Calculated properties

Compound & Space group & System & Theory & Remark & Result \\
\hline
zinc-blende AsGa & F$\bar{4}$3m & fluorine in an interstitial position, chemical potentials referenced to the elemental phases & HSE06 & a lower state may be missing; not checked against measurements & E$_{form}$ (E$_F$ at midgap) -1.86 eV; favored charge state for the Fermi level at the gap center -1 e; charge-state +1 formation energy (E$_F$ at the VB maximum) -1.57 eV; charge-state -1 formation energy (E$_F$ at the VB maximum) -1.19 eV \\
O$_2$Zr & Pca2$_1$ & palladium at the zirconium position, under the most favourable growth conditions for the dopant, Δμ_Pd = -0.08 eV and Δμ_Zr = -8.99 eV relative to the elemental phases & r²SCAN with HSE06 band edges & not checked against measurements & E$_{form}$ (E$_F$ at midgap) 1.43 eV \\
3C-CSi & - & potassium at the carbon position, chemical potentials referenced to the elemental phases & HSE06 & not checked against measurements & E$_{form}$ (E$_F$ at midgap) 10.21 eV; favored charge state for the Fermi level at the gap center 3 e; charge-state +4 formation energy (E$_F$ at the VB maximum) 6.29 eV; charge-state +3 formation energy (E$_F$ at the VB maximum) 6.87 eV; charge-state +2 formation energy (E$_F$ at the VB maximum) 8.20 eV; charge-state +1 formation energy (E$_F$ at the VB maximum) 9.83 eV \\
HfO$_4$Si & I4$_1$/amd & boron at the oxygen position, chemical potentials referenced to the elemental phases & rev-vdW-DF2 with HSE06 band edges & not checked against measurements & E$_{form}$ (E$_F$ at midgap) 8.65 eV; favored charge state for the Fermi level at the gap center 2 e \\